LAK with a full core hole on r²SCAN geometries run on a-In–Ga–Zn–O with cation ratio In:Ga:Zn = 5:1:6, O atom (neighbours Zn at 2.00 Å (which has 4 O), Zn at 2.02 Å (4 O), In at 2.20 Å (6 O), In at 2.50 Å (5 O)), melt-quench model no. 6, without defects, 1 eV smearing, energy calibration from the experimental ZnO peak position (remark: not checked against measurements; a learned potential made the glass) finished: maximum cross-section σ_max of the 1st of 2 O K-edge absorption peaks = 1.07 Mb, O K-edge absorption cross section at the 2nd of 2 peaks = 0.43 Mb
r²SCAN with a full core hole run on a-In–Ga–Zn–O with cation ratio In:Ga:Zn = 1:3:2, O atom (neighbours Ga at 1.93 Å (which has 4 O), Ga at 1.93 Å (4 O), Zn at 1.99 Å (4 O), Zn at 2.16 Å (4 O); 1.76 Å from the defect) at an O vacancy (charge +2; the missing O was bonded to 1 In, 1 Ga and 2 Zn; nearest metals Ga at 2.0 Å, Zn at 2.1 Å, Zn at 2.5 Å, In at 2.7 Å and Ga at 3.5 Å), spectrum broadened by 1 eV, photon energies calibrated using the experimental ZnO peak (remark: not checked against measurements; a learned potential made the glass; includes a lasting rearrangement of the glass) finished: maximum cross-section σ_max of the 1st of 3 O K-edge absorption peaks = 1.78 Mb, O K-edge absorption cross section at the 2nd of 3 peaks = 0.70 Mb, σ_peak (O K-edge XAS, peak 3 of 3) = 0.44 Mb